Calculated properties

r2SCAN+rVV10 gives the (100) surface of cubic BaTiO3 (Pm-3m) (remark: from the mean of two faces 4.0 eV apart; the crystal distorts in a learned potential) an ionisation energy I at the semilocal level of 5.04 eV and an electron affinity χ from a semilocal functional of 2.85 eV. Experimentally, BaTiO3 (phase not stated) has an electron affinity of 3.82 eV (conduction band minimum relative to vacuum).
r2SCAN+rVV10 gives monoclinic CdGa2S2Se2 (120) (C2) an ionisation energy I at the semilocal level of 6.55 eV and an electron affinity χ from a semilocal functional of 4.22 eV.
r2SCAN+rVV10 predicts that tetragonal ordered Mg0.2Hg0.8Te (100) (I-4) has an ionisation energy I at the semilocal level of 4.94 eV and an electron affinity χ from a semilocal functional of 4.58 eV.
r2SCAN+rVV10 predicts that monoclinic Ba2O5Se (100) (P21/c) has an ionisation energy I at the semilocal level of 4.20 eV and an electron affinity χ from a semilocal functional of 1.95 eV.
r2SCAN+rVV10 predicts that the (100) surface of Zn2BeO3 (Cmc21) (remark: from the mean of two faces 0.3 eV apart; about 0.6 eV less on a face of like energy) has an ionisation energy I at the semilocal level of 6.80 eV and an electron affinity χ from a semilocal functional of 4.17 eV.
r2SCAN+D3 gives monoclinic MgO6Sr2Te (110) (C2/m) an ionisation energy I at the semilocal level of 4.70 eV and an electron affinity χ from a semilocal functional of 1.07 eV.
r2SCAN+rVV10 predicts that monoclinic BeGe2N4Zn (100) (Pc) (remark: from the mean of two faces 0.6 eV apart) has an ionisation energy I at the semilocal level of 6.29 eV and an electron affinity χ from a semilocal functional of 3.23 eV.
r2SCAN+rVV10 gives rhombohedral Cr2K2O8Pb (11-20) (R-3m) (against: GaAs) (remark: the crystal distorts in a learned potential) an ionisation energy I at the semilocal level of 7.42 eV and an electron affinity χ from a semilocal functional of 4.76 eV.
r2SCAN+rVV10 gives orthorhombic BaMgO5Y2 (100) (Pnma) (remark: about 0.5 eV less on a face of like energy) an ionisation energy I at the semilocal level of 4.96 eV and an electron affinity χ from a semilocal functional of 0.96 eV.
r2SCAN+rVV10 predicts that hexagonal lithium iodide (10-10) (P63mc) (atoms: as cut) has an ionisation energy I at the semilocal level of 6.18 eV and an electron affinity χ from a semilocal functional of 1.15 eV. Experiment gives LiI (Fm-3m) an ionisation energy of 7.3 eV (photoemission threshold) and an electron affinity of 1.4 eV.
r2SCAN+rVV10 gives the (110) surface of CdZn3Te4 (I-42m) an ionisation energy I at the semilocal level of 5.38 eV and an electron affinity χ from a semilocal functional of 3.66 eV.
r²SCAN predicts that zinc blende gallium monoarsenide (110) (F-43m) has an ionisation energy I at the semilocal level of 5.12 eV and an electron affinity χ from a semilocal functional of 4.15 eV. As measured, it has an ionisation energy of 5.4 eV (single crystal, (110) face, cleaved surface, photoelectric yield spectra) and an electron affinity of 4.07 eV (single crystal, (110) face, photoelectric threshold minus gap).
r²SCAN predicts that orthorhombic HfN4Zr2 (001) (Pnma) has an ionisation energy I at the semilocal level of 5.37 eV and an electron affinity χ from a semilocal functional of 5.24 eV.
r2SCAN+U+rVV10 gives cubic MgMo2O4 (110) (Fd-3m) (against: GaAs) (remark: from the mean of two faces 0.9 eV apart; about 0.6 eV more on a face of like energy) an ionisation energy I at the semilocal level of 4.67 eV, an electron affinity χ from a semilocal functional of 1.51 eV, a hole barrier ΔEv from GaAs with a semi-local functional of -0.46 eV and a minimum band offset relative to GaAs (semilocal DFT) of -0.46 eV.
r2SCAN+rVV10 gives the (010) surface of LiCuSe2 (P21/c) (remark: about 0.8 eV more on a face of like energy) an ionisation energy I at the semilocal level of 4.35 eV and an electron affinity χ from a semilocal functional of 3.90 eV.
r²SCAN gives orthorhombic BaCdO6Se2 (001) (Pnma) an ionisation energy I at the semilocal level of 6.13 eV and an electron affinity χ from a semilocal functional of 2.42 eV.
r2SCAN+rVV10 gives monoclinic Ag3S2SbTe2 (001) (C2) (atoms: as cut) an ionisation energy I at the semilocal level of 4.81 eV and an electron affinity χ from a semilocal functional of 4.27 eV.
r2SCAN+rVV10 gives monoclinic Ga2O7Si2 (11-1) (C2/c) (remark: about 0.3 eV more on a face of like energy) an ionisation energy I at the semilocal level of 8.43 eV and an electron affinity χ from a semilocal functional of 3.65 eV.
r2SCAN+rVV10 predicts that trigonal BaMg2P2 (11-20) (P-3m1) (atoms: as cut) has an ionisation energy I at the semilocal level of 4.29 eV and an electron affinity χ from a semilocal functional of 2.85 eV.
r²SCAN predicts that monoclinic Mg2Te3Zn (010) (Cc) has an ionisation energy I at the semilocal level of 5.93 eV and an electron affinity χ from a semilocal functional of 3.34 eV.
r2SCAN+U+rVV10 predicts that MgMnO3 ilmenite (01-12) has an ionisation energy I at the semilocal level of 6.58 eV and an electron affinity χ from a semilocal functional of 3.95 eV.
r2SCAN+rVV10 gives hexagonal silicon monoarsenide (0001) (P63/mmc) (against: water) an ionisation energy I at the semilocal level of 4.89 eV and an electron affinity χ from a semilocal functional of 4.30 eV.
r2SCAN+rVV10 gives the (0001) surface of Cs2AgAl3F12 (R-3m) (atoms: as cut) an ionisation energy I at the semilocal level of 4.19 eV and an electron affinity χ from a semilocal functional of -0.05 eV.
r²SCAN predicts that cubic O6Sc3Y (111) (Ia-3) has an ionisation energy I at the semilocal level of 6.43 eV and an electron affinity χ from a semilocal functional of 2.26 eV.
r²SCAN predicts that the (010) surface of Sm2O3 (C2/m) (remark: 4f levels left out) has an ionisation energy I at the semilocal level of 4.79 eV and an electron affinity χ from a semilocal functional of 0.52 eV.
r2SCAN+U+rVV10 predicts that the (100) surface of BaPr2NiO5 (Immm) (remark: 4f levels left out) has an ionisation energy I at the semilocal level of 3.93 eV and an electron affinity χ from a semilocal functional of 1.47 eV.
r2SCAN+rVV10 gives monoclinic silver antimony disulfide (102) (C2/c) (against: InP) an ionisation energy I at the semilocal level of 5.63 eV and an electron affinity χ from a semilocal functional of 4.15 eV.
r2SCAN+rVV10 gives orthorhombic AsHgLiO4 (100) (Pnma) (against: GaAs) an ionisation energy I at the semilocal level of 6.67 eV and an electron affinity χ from a semilocal functional of 5.29 eV.
r2SCAN+rVV10 predicts that monoclinic Ba2Cl2HgO2 (001) (C2/m) (against: GaAs) has an ionisation energy I at the semilocal level of 5.72 eV and an electron affinity χ from a semilocal functional of 1.79 eV.
r2SCAN+D3 predicts that tetragonal Cu2SiTe4Zn (001) (I-42m) has an ionisation energy I at the semilocal level of 4.43 eV and an electron affinity χ from a semilocal functional of 3.90 eV.
r2SCAN+rVV10 predicts that monoclinic B3BiCd4O10 (010) (Cm) (atoms: as cut) (remark: a learned potential puts a cut that couldn't be used 0.59 J/m² lower) has an ionisation energy I at the semilocal level of 7.64 eV and an electron affinity χ from a semilocal functional of 4.93 eV.
r2SCAN+D3 gives rhombohedral O9Te4 (0001) (R-3) an ionisation energy I at the semilocal level of 6.88 eV and an electron affinity χ from a semilocal functional of 4.04 eV.